DFT results

DFT (PBE) gives SrEuAl8 (Cmmm) (-1.5% biaxial strain in the (001) plane) (remark: doubtful) an average DOS within approximately ±0.2 eV of the Fermi level of 0.337 states/eV per atom and a DOS spin polarization near E_F of 24.81 %.

PW91 predicts that Au2MgInSn (P-6m2) has an average DOS within approximately ±0.2 eV of the Fermi level of 0.356 states/eV per atom.

MS2 predicts that CoCu4 (R-3m) has an average DOS within approximately ±0.2 eV of the Fermi level of 0.395 states/eV per atom, a DOS spin polarization near E_F of -25.40 % and a maximum local spin moment of 1.850 μB.

DFT-LDA gives InCuF4 (R-3m, no. 166) (remark: doubtful) an average DOS within approximately ±0.2 eV of the Fermi level of 0.376 states/eV per atom and a DOS spin polarization near E_F of -58.35 %.